DFT results

B1 indium monoarsenide, neutral In-on-As antisite (In_As), 32-atom cell, In-rich / DFT (PBEsol) (remark: doubtful) / formation enthalpy -0.03 eV
Al₂ZnY₈ (No. 12) / DFT (PBEsol) / softest optical mode frequency at q = 0 (negative if unstable) 36.64 cm-1
TlGeSbBr₆(112̄0) slab (No. 149), 7.1 Å film / DFT (PBEsol) / ionization potential (IP) 5.97 eV
Bi₆Y₅La(010) slab (No. 12), 20.0 Å film / r2SCAN meta-GGA / density of states within about 0.2 eV of the Fermi energy 0.196 states/eV per atom
Al₂GaIn₂Sb₅(100) slab (No. 119), 6.7 Å film / HSEsol / electron affinity χ 4.49 eV
NbTaGe(001) slab (No. 62), 4.2 Å film / r2SCAN meta-GGA / density of states within about 0.2 eV of the Fermi energy 0.493 states/eV per atom
Sr3ZnN (R-3m), Al substituting for Zn, 1 in 7 / r2SCAN meta-GGA / density of states within about 0.4 eV of the Fermi energy 0.717 states/eV per atom
GaInAg₂Ca₄(112̄0) slab (No. 166), 13.0 Å film / HSE06 hybrid DFT / density of states within about 0.2 eV of the Fermi energy 0.497 states/eV per atom
δ-elemental chromium(111) slab, 5.5 Å film / r2SCAN meta-GGA / vertical distance between the film's topmost and bottommost nuclei 4.657 angstrom
Ba6HfO8 (Fm-3m), Sr substituting for Ba, 1 in 12 / r2SCAN meta-GGA / unit cell dimension a 10.71 angstrom / average distance from the dopant site to its 6 nearest neighbors 2.643 angstrom / lattice volume change on a per-atom basis -1.277 %
Au₅Pd₄ (No. 139) / SevenNet-l3i5 (machine-learned potential) (remark: without LO-TO splitting) / top zone-centre optical mode 144 cm-1
InCoSc₂(110) slab (No. 123), 6.7 Å film / DFT (PBEsol) / surface formation energy 1.43 J/m^2
InRh₃Mg₃ (No. 166), Cu replacing Rh (Cu_Rh), 1 in 12 / r2SCAN+D3(BJ)+SOC / density of states within about 0.4 eV of the Fermi energy 0.275 states/eV per atom
HfIr5Al4 (P4/mmm) / DFT (PBEsol) (remark: doubtful) / density of states within about 0.4 eV of the Fermi energy 0.208 states/eV per atom
Ga₃CoTi₂(101̄0) slab (No. 194), 4.3 Å film / DFT-LDA / magnetization M 0.31 Bohr magnetons per atom
LaSrSi₃ (No. 63) / optB88-vdW (remark: doubtful: it includes the strain energy of another functional's geometry) / E_form -0.58 eV per atom
ZnNaK₂F₆ (No. 87), Cd replacing Zn (Cd_Zn), 1 in 4 / SG4 (remark: doubtful: it includes the strain energy of another functional's geometry) / ΔE_sub 0.98 eV
FeLa₃C₃(110) slab (No. 63), 13.4 Å film / BLYP / work function 1.61 eV
La₂MgCa (No. 99) / r2SCAN+SOC / density of states within about 0.2 eV of the Fermi energy 1.170 states/eV per atom / mean Fermi velocity ⟨vF⟩ 2.962 10⁵ m/s
NiRuScSi₂ (No. 119), neutral Ni monovacancy (V_Ni), 25-atom cell, from the pure elements / DFT (PBEsol) / formation enthalpy 2.47 eV
NiRh₈(110) slab (No. 139), 22.5 Å film / HSE03 / theoretical bandgap energy 0.00 eV
Sc6GeAs2Te3 (P-1), neutral Te vacancy (site 1 of 2), 36-atom cell / r2SCAN meta-GGA / mean outward NN displacement Δr around the defect 0.004 angstrom / largest displacement of a host atom 0.047 angstrom
NiPt₅Co₄ (No. 123), Mn replacing Co (Mn_Co) (site 2 of 2), 25% Mn / DFT-LDA / density of states within about 0.4 eV of the Fermi energy 1.365 states/eV per atom / near-EF spin polarization -33.00 % / total spin moment per cell 11.51 μ_B / largest on-site spin moment 3.339 μ_B
3R-Lu₂CCl₂, ultrathin sheet, 2 layers / HSE06+D3 / electron affinity χ 4.45 eV